Crystal & Case & Method & Remark & Nuclear quadrupole coupling constant C_Q of ¹⁷O [MHz] & EFG asymmetry parameter η \\
\hline
a-InGaZnO$_{4}$ cooled at a rate of 3 × 10¹² K/s & O atom (bonded to 1 In and 2 Ga; 2.73 Å from the defect) at an O vacancy (charge +2; the missing O was bonded to 2 In and 1 Zn; nearest metals In at 2.2 Å, Zn at 2.5 Å, Ga at 2.9 Å, In at 3.4 Å and Zn at 3.5 Å) & r2SCAN & such values missed their lab check; a learned potential made the glass & 5.60 & 0.27 \\